Computed values

Q: What does GGA-PBE give for BeNi (space group R-3m, rhombohedral)?
A: The c-axis resistivity–mean free path product is 6.709 10⁻¹⁶ Ω m².

Q: What does GGA-PBEsol give for Be (space group P63/mmc)?
A: The c-axis resistivity–mean free path product is 25.17 10⁻¹⁶ Ω m².

Task: estimate the GGA-PBEsol result for CuZn (space group R-3m, rhombohedral).
Answer: c-axis resistivity–mean free path product 7.084 10⁻¹⁶ Ω m²

Task: estimate the GGA-PBE result for AlAg (space group P4/mmm, tetragonal).
Answer: c-axis resistivity–mean free path product 8.284 10⁻¹⁶ Ω m²

Task: estimate the GGA-PBE result for HfN (space group I4/mmm).
Answer: c-axis resistivity–mean free path product 6.592 10⁻¹⁶ Ω m²

Q: What does GGA-PBEsol give for LiCa (space group P4/mmm, tetragonal)?
A: The c-axis resistivity–mean free path product is 11.03 10⁻¹⁶ Ω m².

Q: What does PW91 give for AlNi (space group P4/mmm)?
A: The c-axis resistivity–mean free path product is 7.312 10⁻¹⁶ Ω m².

Q: What does LDA give for NaLi5 (space group P-62m, hexagonal)?
A: The c-axis resistivity–mean free path product is 11.02 10⁻¹⁶ Ω m².

Q: What does GGA-PBEsol give for yttrium phosphide (space group I4/mmm, tetragonal)?
A: The c-axis resistivity–mean free path product is 55.24 10⁻¹⁶ Ω m².

Q: What does GGA-PBEsol give for osmium (space group P63/mmc, hexagonal)?
A: The c-axis resistivity–mean free path product is 4.316 10⁻¹⁶ Ω m².

Q: What does LAK give for AlCu (space group P4/mmm, tetragonal)?
A: The c-axis resistivity–mean free path product is 7.630 10⁻¹⁶ Ω m².

Task: estimate the GGA-PBEsol result for AlB2-type VB2 (space group P6/mmm).
Answer: c-axis resistivity–mean free path product 6.329 10⁻¹⁶ Ω m²

Q: What does GGA-PBEsol give for titanium carbide (space group I4/mmm, tetragonal)?
A: The c-axis resistivity–mean free path product is 24.07 10⁻¹⁶ Ω m².

Q: What does GGA-PBEsol give for MgCd5 (space group P-62m, hexagonal)?
A: The c-axis resistivity–mean free path product is 11.19 10⁻¹⁶ Ω m² and the enthalpy of mixing ΔH_mix with respect to pure P63/mmc cadmium and P63/mmc magnesium is -50.13 meV per atom.

Q: What does GGA-PBEsol give for AlB2-type LuB2 (space group P6/mmm)?
A: The c-axis resistivity–mean free path product is 11.51 10⁻¹⁶ Ω m².

Task: estimate the GGA-PBE result for Al (space group I4/mmm).
Answer: c-axis resistivity–mean free path product 5.031 10⁻¹⁶ Ω m²

Q: What does r2SCAN+rVV10 give for L1₀-ordered AgAu?
A: The c-axis resistivity–mean free path product is 10.11 10⁻¹⁶ Ω m².

Q: What does WC give for sodium (space group R-3m, rhombohedral)?
A: The c-axis resistivity–mean free path product is 13.99 10⁻¹⁶ Ω m².

Task: estimate the GGA-PBEsol result for RuPt (space group P4/mmm, tetragonal).
Answer: c-axis resistivity–mean free path product 3.417 10⁻¹⁶ Ω m²